First-principles data

With TASK, we obtain for C_Ga near the Si₃N₄/GaN heterointerface on the polar faces (in the GaN, 3.7 Å away from interface 1 with Si₃N₄, gallium face (0001)) (remark: one site in one model; shallow levels aren't counted) a stable charge with the Fermi level at the VBM of GaN of 2 e and a stable charge with the Fermi level at the CBM of GaN of 0.00 e.
Calculations on Si on Ga's site with added H near the interface of Al2O3 on GaN(0001) (6.1 Å into the GaN from interface 1, the Ga face, (0001), of GaN against Al2O3) with TASK (remark: one site in one model; shallow levels aren't counted; the passivant doesn't stay bonded at the defect) yield a stable charge with the Fermi level at the VBM of GaN of 2 e and a stable charge with the Fermi level at the CBM of GaN of 0.00 e.